{"compound": "hydroxylated ZnO(10-10) surface of wurtzite with 3.0 terminal OH, 3.0 bridging OH and 3.0 H2O molecules per nm²", "system": "N atom (in C4H13N2Si; bonded to 2 C and Si; accepting an H bond from O) of the adsorbed product of the step O-H* + SiH(NMe2)3 → O-SiH(NMe2)2* + HNMe2, coverage 0.75 per nm²", "method": "HSE06 ΔSCF on r2SCAN+rVV10 geometries", "remark": "its lab check passed, but had no case like this; the product may have lower forms", "N 1s BE (vs. E_vac of the adsorbate-free surface, one-point calibration to experiment) [eV]": 403.70}
{"compound": "borosilicate glass with a 4:15 molar ratio of boron to silicon (model composition Si30B8O72)", "system": "reaction Si-O + HCl → Si-Cl + H-O of one molecule with one Si-O bond, at one 1.62 Å bond picked as typical, with the attacked Si bonded to 4 O, and the leaving O to 2 Si at an angle of 151° to the bond", "method": "PBE0-D3(BJ) on r2SCAN+rVV10 geometries", "remark": "barely checked against measurements; the glass is a bond-switching model; probably about 0.2 eV too low, to judge by coupled cluster on molecules", "E(TS) − E(free molecule) − E(empty glass) [eV]": 1.56, "reaction barrier measured from the molecule's most stable state beside the bond [eV]": 2.02}